Al4IrNi2Ru in #166
functional: r2SCAN
interband ε2 (0.5 eV): 44
interband ε2 (0.75 eV): 31
interband ε2 (1 eV): 21
interband ε2 (1.25 eV): 17
interband ε2 (1.5 eV): 15
interband ε2 (2 eV): 13

Bi3GeTe4Y8 in #166
functional: r2SCAN+rVV10
interband ε2 (3 eV): 8.3
interband ε2 (5 eV): 9.9

Mn2AlSi in Pmmm
functional: r2SCAN
interband ε2 (3 eV): 16
interband ε2 (5 eV): 9.5

CrNbV in #74
functional: r2SCAN
interband ε2 (0.5 eV): 24
interband ε2 (0.75 eV): 30
interband ε2 (1 eV): 44
interband ε2 (1.25 eV): 44
interband ε2 (1.5 eV): 42
interband ε2 (2 eV): 40

ErGeRu in #62
functional: r2SCAN
interband ε2 (3 eV): 14
interband ε2 (5 eV): 9.3

Au7Ga3 in P63mc
functional: r2SCAN
interband ε2 (0.5 eV): 96
interband ε2 (0.75 eV): 56
interband ε2 (1 eV): 47
interband ε2 (1.25 eV): 41
interband ε2 (1.5 eV): 35
interband ε2 (2 eV): 24

GaSiY3 in #65
functional: r2SCAN
interband ε2 (0.5 eV): 47
interband ε2 (0.75 eV): 37
interband ε2 (1 eV): 32
interband ε2 (1.25 eV): 30
interband ε2 (1.5 eV): 26
interband ε2 (2 eV): 15

Cu2Pd9Zn in #123
functional: r2SCAN
interband ε2 (0.5 eV): 88
interband ε2 (0.75 eV): 45
interband ε2 (1 eV): 29
interband ε2 (1.25 eV): 26
interband ε2 (1.5 eV): 23
interband ε2 (2 eV): 17